First-principles data

crystal	space group	system	method	remark	work of cleavage into two relaxed (1×1) surfaces [J/m^2]
barium titanium oxide (BaTiO3)	P4mm, tetragonal	cleavage along the (110) plane, tetragonal perovskite structure, a cut that shares one atomic plane's atoms between the two sides, with O outermost on both sides	r2SCAN+rVV10 on r2SCAN geometries	not checked against measurements; in r2SCAN the structure is unstable, or nearly so, even before it's strained; may depend on the slab's thickness	2.89